DFT results

formula; symmetry; method; result; expt.
SrCu4AsP2; P4/mmm; DFT-r2SCAN; "interband ε2 at 3 eV 14; interband ε2 at 5 eV 8.7"; -
Ca2Pd3In; R-3m; DFT-r2SCAN; worst-axis ρ0λ 19.2 ×10⁻¹⁶ Ω m²; -
Fr2HF; I4_1/amd; r2SCAN+rVV10; "E_hull 3 meV atom⁻¹; crystallographic density Dx 6.43 g cm⁻³; DFT+SOC formation energy -1.529 eV atom⁻¹"; -
paralstonite Ba0.5Ca0.5CO3; -; r2SCAN shifted to the HSE06 gap; "ordinary refractive index at 589 nm 1.72; refractive index nc at 589 nm 1.55"; refractive index = 1.672 (paralstonite, at 589 nm, in the basal plane), refractive index = 1.527 (paralstonite, at 589 nm, along c)
In2S5; C2/c; r2SCAN+rVV10; "average net Bader charge per In atom 1.33 e; average net Bader charge per S atom -0.53 e"; -
LaPd2In2; I4/mmm; DFT-r2SCAN; "mean atoms-in-molecules (AIM) basin volume for La 23.7 Å³; mean atoms-in-molecules (AIM) basin volume for Pd 23.9 Å³; mean atoms-in-molecules (AIM) basin volume for In 21.1 Å³"; -
tetragonal chalcocite (cuprous sulfide); -; DFT-r2SCAN; electron band mass 0.29 mₑ; -
Sr2InGaN; P2_1/m; r2SCAN+rVV10; "interband ε2 at 0.5 eV 9.7; interband ε2 at 0.75 eV 7.7; interband ε2 at 1 eV 6.8; interband ε2 at 1.25 eV 7.2; interband ε2 at 1.5 eV 7.9; interband ε2 at 2 eV 8.2"; -
calcium chromate (CaCrO4); Cmcm; DFT-r2SCAN; calculated VBM–CBM gap 3.04 eV; -
YCdCr2O8; I-4m2; r2SCAN+U; "O 2p PDOS per atom integrated over occupied states 4.8; normalized first moment of the occupied O 2p projected density of states about EF -4.34 eV"; -
TaNb2B6; P6/mmm; DFT-r2SCAN; V/N 9.2 Å³ per atom; -
Ti2TaNb8; C2/m; DFT-r2SCAN; "elastic constant C44 33.6 GPa; elastic constant C55 39.7 GPa; elastic constant C66 41.4 GPa; elastic constant C15 4.9 GPa; elastic constant C25 -6.0 GPa; elastic constant C35 3.0 GPa"; -